DFT (r2SCAN) predicts that an O atom (bonded to 2 In, 1 Ga and 1 Zn; 3.56 Å from the defect) at an O vacancy (charge 0; the missing O was bonded to 1 In and 2 Zn; nearest metals Zn at 1.2 Å, In at 1.8 Å, Zn at 2.5 Å, Zn at 3.3 Å and Zn at 3.3 Å) in amorphous oxide with a metal composition of In:Ga:Zn = 2:1:3 (remark: such values missed their lab check; a learned potential made the glass) has a ¹⁷O C_Q of 1.94 MHz and an EFG asymmetry parameter η of 0.69.

HSE06 on r2SCAN geometries gives an O atom (bonded to 2 In and 1 Zn; 3.86 Å from the defect) at an O vacancy (charge 0; the missing O was bonded to 1 In, 1 Ga and 2 Zn; nearest metals Ga at 1.5 Å, Zn at 1.7 Å, Zn at 2.1 Å, In at 2.4 Å and Zn at 3.4 Å) in amorphous oxide with a metal composition of In:Ga:Zn = 4:2:3 (remark: such values missed their lab check; a learned potential made the glass) a ¹⁷O C_Q of 6.11 MHz.